{"formula": "AgAuZnCl4", "sg": "I-4", "xc": "r2SCAN+D4", "ΔEf [eV atom⁻¹]": -0.8}
{"formula": "HfNbSi2As2", "sg": "P4mm", "xc": "rev-vdW-DF2", "ΔEf [eV atom⁻¹]": -0.7}
{"formula": "ZrCuAl", "sg": "P-6m2", "xc": "SevenNet-0 (machine-learned potential)", "remark": "doubtful", "ΔEf [eV atom⁻¹]": -0.4}
{"formula": "TiMoReS6", "sg": "Cm", "xc": "LDA", "remark": "doubtful: it includes the strain energy of another functional's geometry", "ΔEf [eV atom⁻¹]": -1.1}
{"formula": "SrIn2H2", "sg": "P-3m1", "xc": "PET-OMAD-S (machine-learned potential)", "ΔEf [eV atom⁻¹]": -0.3}
{"formula": "BaCaMg", "sg": "I4mm", "xc": "r2SCAN", "ΔEf [eV atom⁻¹]": 0.0}
{"formula": "Cs2TeO3", "sg": "P321", "xc": "r2SCAN", "ΔEf [eV atom⁻¹]": -1.6}
{"formula": "MgCu2O3", "sg": "Pmmn", "xc": "PBEsol", "ΔEf [eV atom⁻¹]": -1.3}
{"formula": "Sb4Se4Br3Cl", "sg": "Cm", "xc": "r2SCAN+D3(BJ)", "ΔEf [eV atom⁻¹]": -0.6}
{"formula": "Ca2BiInS5", "sg": "Cmc21", "xc": "HSE06", "ΔEf [eV atom⁻¹]": -1.3}
{"formula": "Hg3Pb2Se5", "sg": "R3m", "xc": "r2SCAN", "ΔEf [eV atom⁻¹]": -0.3}
{"formula": "Ga4N3P", "sg": "I-42m", "xc": "LDA", "remark": "doubtful: it includes the strain energy of another functional's geometry", "ΔEf [eV atom⁻¹]": -0.6}
{"formula": "vanadium hemicarbide", "sg": "P-31m", "xc": "PBEsol", "ΔEf [eV atom⁻¹]": -0.5, "expt.": "V2C (β, hexagonal, P63/mmc): formation enthalpy -147.4 kJ/mol (298 K)"}
{"formula": "CsKRbIrH6", "sg": "F-43m", "xc": "HSE06", "ΔEf [eV atom⁻¹]": -0.4}
{"formula": "dititanium monoxide", "sg": "P42/mnm", "xc": "OFR2", "remark": "doubtful: it includes the strain energy of another functional's geometry", "ΔEf [eV atom⁻¹]": -1.9}
{"formula": "Bi2TlO4F", "sg": "C2/m", "xc": "BEEF-vdW", "ΔEf [eV atom⁻¹]": -1.3}